Simulation summary

DFT (PBEsol) predicts that Y6TaO12 (space group R-3) has a C33 of 279.7 GPa, a C44 of 59.13 GPa and a νH of 0.321.
optB86b-vdW predicts that a neutral Al-on-Ga antisite defect (site 2 of 2) in Ga3AlN2P2 (space group Amm2) (32-atom cell, from the pure elements) (remark: doubtful: it includes the strain energy of another functional's geometry) has a formation energy of -1.13 eV.
r²SCAN+D3(BJ) predicts that the (11-20) surface of InAl2B2As5 (space group R3m) (7.6 Å film) has an E_vac − E_CBM of 4.26 eV.
TASK gives P substituting for O (5-fold site) in BaO3 (space group Aea2) (16.7% P) a net spin magnetic moment per cell of 1 μ_B and a maximum local spin moment of 0.256 μ_B.
r²SCAN+rVV10 gives a neutral Cd vacancy (site 6 of 6) in Cd6S2SeTe3 (space group P3m1) (36-atom cell) (remark: doubtful: the moment doesn't fit the electron count, so bands are partly filled on this k-mesh) a net spin magnetic moment per cell of 0.667 μ_B and a maximum local spin moment of 0.055 μ_B.
AM05 predicts that a Sc-for-In substitution in B2 PdIn (1 in 16) has a mean density of states in a window of roughly ±0.4 eV centred on EF of 0.385 states/eV per atom.
DFT (r2SCAN) gives Na3Ag3Mn3Te5S (space group P3) (far pair) (remark: not the ground state) a net spin magnetic moment per cell of 30 μ_B, a maximum local spin moment of 4.472 μ_B and an E(pair) − E(isolated defects) of -0.040 eV.
hybrid DFT (HSE06) predicts that LaIrSbO (space group P4/nmm) (remark: doubtful: it includes the strain energy of another functional's geometry) has an E_form of -1.88 eV atom⁻¹.